First-principles data

* *H2O → *OH + *H on Mo(110) predosed with bromine to 6.2 atoms nm⁻², lateral cell area: 1.12 nm²: harmonic transition-state theory on RPBE//rev-vdW-DF2 (remark: any barrier to entering the layer is left out) log10 of the reaction probability per collision from the gas (300 °C, if the layer doesn't block it) -6.7
* Cl on Se's site in free-standing monolayer MoSSe (Janus 2H): rev-vdW-DF2 (remark: not checked against measurements) formation energy when neutral (from Cl2 gas and solid Se) 0.74 eV
* bare TiN(100), bis(ethylbenzene)molybdenum adsorbed on a full inhibitor layer of bis(dimethylamino)dimethylsilane (bound by SiMe2(NMe2)2 → SiC4H12N* + C2H6N*; 1.1 per nm²), 1.78 nm² cell, gas at 10 Pa: transition-state theory on rev-vdW-DF2//r2SCAN+rVV10 (remark: not checked against measurements; a structure isn't fully relaxed; with estimated vibrations) log10 of the equilibrium fractional coverage by the intact molecule, ignoring reactions (250 °C) -9.1
* non-crystalline InGaZnO4 formed by cooling at 3 kelvin per picosecond, O atom (neighbours Ga at 1.80 Å (which has 4 O), Zn at 1.94 Å (4 O), Zn at 1.95 Å (4 O)), quenched structure 1, no defects: HSE06 ΔSCF on r2SCAN geometries (remark: not checked against measurements; a learned potential made the glass) core-level O 1s binding-energy shift (relative to its element's mean in the defect-free film) -0.34 eV